r²SCAN ΔSCF on r²SCAN+rVV10 geometries predicts that a surface Hf atom (bonded to 6 O, and to Si of the adsorbate; 1.8 Å below the adsorbate-free surface's top heavy atom) beside intact adsorbed SiF2 on OH-terminated m-HfO2(-111) (terminal OH: 2.3 nm⁻², bridging OH: 2.3 nm⁻²) (adsorption density 0.76 nm⁻²) (remark: its lab check passed, but had no case like this; less sure for a transition metal in a compound) has a core-level Hf 4f7/2 binding-energy shift (relative to the substrate's own line) of -0.16 eV, an initial-state part of the Hf 4f7/2 shift (relative to the substrate's own line) of -0.11 eV and a final-state (screening) part of the Hf 4f7/2 shift (relative to the substrate's own line) of -0.05 eV.